compound; system; theory; remark; isotropic ⁶⁹Ga hyperfine coupling a [MHz]; axial ⁶⁹Ga hyperfine coupling b (A∥ = a + 2b) [MHz]
GaN; tin–fluorine defect pair (Sn_Ga–F_i), charge +1, spin 1/2, about C1 symmetry, nucleus: Ga with 4 N at 1.89 to 1.95 Å, 1.89 Å from the atom with the most spin; DD-PBE0 on HSE06 geometries; the isotropic part lacks core polarization; -102; 2.30